Simulation summary

- PH3 adsorbed on β-Si3N4(0001) with 6.0 F and 6.0 NH per nm², coverage 0.67 per nm², intact: r2SCAN+rVV10 (remark: not checked against measurements) Ead (negative values indicate attraction to the surface) -0.31 eV
- the reaction CH* → C* + H* on Si-terminated Mo3Si(110): harmonic transition-state theory on rev-vdW-DF2 (remark: this method missed its lab check on barriers) 200 °C forward rate constant, log10(k/s⁻¹) 0.4, 300 °C forward rate constant, log10(k/s⁻¹) 2.7, 400 °C forward rate constant, log10(k/s⁻¹) 4.2, log10 of the reverse rate constant in s⁻¹ at 300 °C, per site at unit coverages 11.2
- H-covered Ge(001)-2×1, reaction H* + H* → H2(g) (recombinative desorption; both atoms leave one Ge atom) with both atoms from the first of two neighbouring top atoms that aren't dimerised (GeH-H and GeH-H), 2.56 nm² cell: rev-vdW-DF2//r2SCAN+rVV10 (remark: r2SCAN+rVV10 missed its lab check on barriers) reaction barrier 1.50 eV, reverse activation energy from the adsorbed products 0.77 eV
- clean Ru(0001), reaction Hf(NEtMe)4 → C12H31HfN4* + H* (by C-H scission; Hf(NEtMe)4 = tetrakis(ethylmethylamido)hafnium) at a full inhibitor layer of acetic acid (bound by AcOH → C2H3O2* + ½ H2; 7.6 per nm²), less one molecule per cell,, 1.57 nm² surface unit cell: r2SCAN+rVV10 (remark: not checked against measurements) transition-state level, with the zero of energy at the separated reactants 0.33 eV, Ea from the adsorbed state 1.08 eV, change in transition-state energy due to the inhibitor (inhibited − uninhibited, most favorable site on each) 3.79 eV, ΔEr for forming the adsorbed products from the non-interacting reactants 0.22 eV
- amorphous In-Ga oxide (In:Ga = 3:1), O atom (bonded to 3 In and 1 Ga at 1.86 to 2.55 Å), defect-free, quenched sample 3: HSE06 on r2SCAN geometries (remark: such values missed their lab check; a learned potential made the glass) ¹⁷O quadrupolar coupling constant C_Q -2.85 MHz
- gas-phase reaction POCl3 → POCl2 + Cl: ωB97M(2)//PBE0-D3(BJ) bond-breaking enthalpy at 298 K 360.8 kJ mol⁻¹
- gaseous IrMeF3⁺, singlet, cation of: trifluoro(methyl)iridium: ωB97X-D3(BJ) energy of zero-point vibrations 1.202 eV, lowest normal-mode frequency (harmonic) 114 cm-1, highest ν_harm 3204 cm-1
- the aqueous oxidation of the In-As bond of In(OH)2(H2O)-AsH2 (a cluster model of InAs) by H2O2, 3 further explicit waters, etchant at 1 mol/L, an alternative to the lowest path found, multistep oxidation: LC-ωPBE-D3(BJ)/SMD//B3LYP-D4 (remark: this method missed its lab check; the metal has fewer neighbors than in many solids, so may react far more easily than its film; the metal may hold too few waters; ωB97M-V's barriers on metals are below measured ones) ΔG‡(25 °C, largest rise from reactants or any earlier minimum) 146.6 kJ mol⁻¹